First-principles data

With r2SCAN+rVV10, we obtain for antipolar orthorhombic (Pbca) HfO2 co-doped with 6.25 cat.% Al and 3.12 cat.% Mo (zero pressure, one Hf29Al2MoO64 SQS) an ECN(Al) of 5.4, an average bond distance of Al to its bonded neighbors of 1.964 angstrom, an ECN(Hf) of 6.8, an average bond distance of Hf to its bonded neighbors of 2.130 angstrom, an ECN(Mo) of 6.2 and an average bond distance of Mo to its bonded neighbors of 1.960 angstrom.

Calculations on Zn-Si co-doped h-BN-like AlN (16.7% Zn, 16.7% Si of cation sites), constrained to be planar (-3% biaxial strain relative to the wurtzite phase's (0001) plane, one Al32Zn8Si8N48 SQS cell) with r2SCAN+rVV10 yield an ECN(Al) of 3.3, an average bond distance of Al to its bonded neighbors of 1.786 angstrom, an ECN(Zn) of 3.2, an average bond distance of Zn to its bonded neighbors of 1.885 angstrom, an ECN(Si) of 3.3 and an average bond distance of Si to its bonded neighbors of 1.676 angstrom.